DFT results

When a neutral Al vacancy in Ga2AlAs3 (P3m1) (54-atom cell) is calculated with LDA (remark: doubtful), the total spin moment per cell is 0.500 Bohr magnetons and the largest atomic spin magnetic moment is 0.111 Bohr magnetons. When W substituting for Ta in Li2TaNbO6 (R3) (1 in 4) is calculated with PBE+U (remark: doubtful), the total spin moment per cell is 0.333 Bohr magnetons and the largest atomic spin magnetic moment is 0.138 Bohr magnetons. When Ni substituting for Pt in Pt (Fm-3m) (12.5% Ni) is calculated with PBEsol (remark: doubtful), the total spin moment per cell is 2.03 Bohr magnetons. When the N_O defect (next to 1 Hf and 2 Ti) in ordered Hf0.5Ti0.5O2 (Cm) (6.25% N doping) is calculated with vdW-DF2, the total spin moment per cell is 1 Bohr magnetons and the largest atomic spin magnetic moment is 0.717 Bohr magnetons. We ran PBEsol on the Sb_Ge defect in ordered Sn0.5Ge0.5S2 (I-4) (sublattice concentration 1/5) and found that its total spin moment per cell is 1 Bohr magnetons and its largest atomic spin magnetic moment is 0.124 Bohr magnetons. We ran r²SCAN on the Rb_Cs defect in MnCs2Te2 (C2/c) (sublattice concentration 1/12) and found that its total spin moment per cell is 0.000 Bohr magnetons and its largest atomic spin magnetic moment is 4.352 Bohr magnetons. We ran LDA on the Vac_Sb (q = 0) defect (site 2 of 5) in Al6Sb5As (Pm) (supercell size: 24 atoms) (remark: doubtful) and found that its total spin moment per cell is 0.166 Bohr magnetons and its largest atomic spin magnetic moment is 0.044 Bohr magnetons. When Se substituting for F in KAuF4 (I4/mcm) (1 in 16) is calculated with revPBE, the total spin moment per cell is 1 Bohr magnetons and the largest atomic spin magnetic moment is 0.775 Bohr magnetons. When a neutral In vacancy (site 3 of 4) in In4Ga3As7 (Cm) (42-atom cell) is calculated with r2SCAN+rVV10 (remark: doubtful: the moment doesn't fit the electron count, so bands are partly filled on this k-mesh), the total spin moment per cell is 0.532 Bohr magnetons and the largest atomic spin magnetic moment is 0.037 Bohr magnetons. When Se substituting for Br (site 2 of 2) in Li3Cl2Br (P3m1) (1 in 8) is calculated with PBE, the total spin moment per cell is 1 Bohr magnetons and the largest atomic spin magnetic moment is 0.337 Bohr magnetons. We ran r²SCAN on the Ta_Zr defect in Zr2SrBaO6 (I-42m) (sublattice concentration 1/8) (remark: doubtful) and found that its total spin moment per cell is 0.259 Bohr magnetons and its largest atomic spin magnetic moment is 0.037 Bohr magnetons. We ran PBE on the Va_O (q = 0) defect (site 3 of 4) in GeTi2VO8 (Cmm2) (supercell size: 24 atoms) (remark: doubtful: the moment doesn't fit the electron count, so bands are partly filled on this k-mesh) and found that its total spin moment per cell is 3.718 Bohr magnetons and its largest atomic spin magnetic moment is 1.466 Bohr magnetons. When the H_i (q = 0) defect in low cristobalite (SiO2) (supercell size: 24 atoms) is calculated with revPBE, the total spin moment per cell is 1 Bohr magnetons and the largest atomic spin magnetic moment is 0.891 Bohr magnetons. We ran PBEsol on the F_O defect (next to 1 Ge and 2 Ti) in Ti2HfGeO8 (P2/m) (sublattice concentration 1/16) (remark: doubtful: the moment doesn't fit the electron count, so bands are partly filled on this k-mesh) and found that its total spin moment per cell is 0.754 Bohr magnetons and its largest atomic spin magnetic moment is 0.266 Bohr magnetons. When the Bi_S defect (next to 4 Zn) in Zn2HgCd2S5 (R3m) (6.67% Bi doping) is calculated with PBE, the total spin moment per cell is 1.009 Bohr magnetons and the largest atomic spin magnetic moment is 0.274 Bohr magnetons. We ran LDA on the Au_Zn defect in ZnSiN2 (Cm) (12.5% Au-doped, at a (11-20) biaxial strain of +3% (ordered structure's axes)) (remark: doubtful) and found that its total spin moment per cell is 0.000 Bohr magnetons and its largest atomic spin magnetic moment is 0.000 Bohr magnetons. When Cu substituting for Li in LiCo2O4 (Imma) (1 in 4) is calculated with HSE06, the total spin moment per cell is 0.000 Bohr magnetons and the largest atomic spin magnetic moment is 2.972 Bohr magnetons. When B substituting for C in Na2PdC2 (P-3m1) (under -2% of biaxial strain in the (0001) plane (on the ordered crystal's own axes), 1 in 12) is calculated with PBE, the total spin moment per cell is 1 Bohr magnetons and the largest atomic spin magnetic moment is 0.298 Bohr magnetons. We ran PBEsol on Si substituting for N in nitratine (NaNO3) (R-3c) (25% Si) and found that its total spin moment per cell is 1 Bohr magnetons and its largest atomic spin magnetic moment is 0.246 Bohr magnetons. We ran PBEsol on Zn substituting for B in calcite-type AlBO3 (R-3c) (1 in 8) and found that its total spin moment per cell is 1 Bohr magnetons and its largest atomic spin magnetic moment is 0.168 Bohr magnetons. We ran LDA on the Vac_Ge (q = 0) defect (6-fold site) in spinel Ge3N4 (supercell size: 28 atoms) and found that its total spin moment per cell is 0.000 Bohr magnetons and its largest atomic spin magnetic moment is 0.000 Bohr magnetons. We ran PBEsol on the Vac_Ge (q = 0) defect (4-fold site) in ordered Ge1.5Si1.5N4 (R-3m) (supercell size: 28 atoms) (remark: doubtful) and found that its total spin moment per cell is 0.274 Bohr magnetons and its largest atomic spin magnetic moment is 0.062 Bohr magnetons. When the Vac_N (q = 0) defect (next to 3 Ge) in ordered Ge2.5Si0.5N4 (I-4) (supercell size: 28 atoms) is calculated with PBEsol (remark: doubtful: the moment doesn't fit the electron count, so bands are partly filled on this k-mesh), the total spin moment per cell is 0.863 Bohr magnetons and the largest atomic spin magnetic moment is 0.072 Bohr magnetons. We ran WC on Cu substituting for Mg in MgPbO3 (R3c) (1 in 8) and found that its total spin moment per cell is 1.074 Bohr magnetons and its largest atomic spin magnetic moment is 0.638 Bohr magnetons.